DFT results

rhombohedral Ta2PtGa3 (R-3m, rhombohedral) | r²SCAN+SOC | N(E) within ~0.2 eV of EF 0.372 states/eV per atom
BaMnAs (P4/nmm), on the lattice of BaMnP | PBEsol+SOC | N(E) within ~0.2 eV of EF 0.636 states/eV per atom | largest single-site spin moment (m_max) 1.873 μ_B | maximum absolute site-resolved orbital moment m_orb 0.024 μ_B